crystal	space group	case	method	remark	result
α-Al2O3	R-3c	interstitial C, in its lowest form at each charge	HSE	a doubtful state; the supercell may bias an open shell's anisotropy; not checked against measurements	change in formation energy at a hydrostatic volume change of -1.5% (charge -1, Fermi level at the valence band top) 306 meV; change in formation energy at a hydrostatic volume change of +1.5% (charge -1, Fermi level at the valence band top) -312 meV; change in formation energy at -2% biaxial strain in the (001) plane (charge -1, Fermi level at the valence band top) 709 meV; change in formation energy at +2% biaxial strain in the (001) plane (charge -1, Fermi level at the valence band top) -1001 meV; change in formation energy at -1% strain under uniaxial stress along [100] in the most favourable orientation (charge -1, Fermi level at the valence band top) 70 meV; change in formation energy at +1% strain under uniaxial stress along [100] in the most favourable orientation (charge -1, Fermi level at the valence band top) -227 meV
4H-silicon carbide	P6_3mc, no. 186	nearest-neighbor S(C)–Ti(Si) pair, lowest-energy configuration for each charge state	HSE	not checked against measurements	change in formation energy at a hydrostatic volume change of -1.5% (charge +2, Fermi level at the valence band top) 290 meV; change in formation energy at a hydrostatic volume change of +1.5% (charge +2, Fermi level at the valence band top) -282 meV; change in formation energy at -2% biaxial strain in the (001) plane (charge +2, Fermi level at the valence band top) 1161 meV; change in formation energy at +2% biaxial strain in the (001) plane (charge +2, Fermi level at the valence band top) -762 meV; change in formation energy at -1% strain under uniaxial stress along [100] in the most favourable orientation (charge +2, Fermi level at the valence band top) 325 meV; change in formation energy at +1% strain under uniaxial stress along [100] in the most favourable orientation (charge +2, Fermi level at the valence band top) -123 meV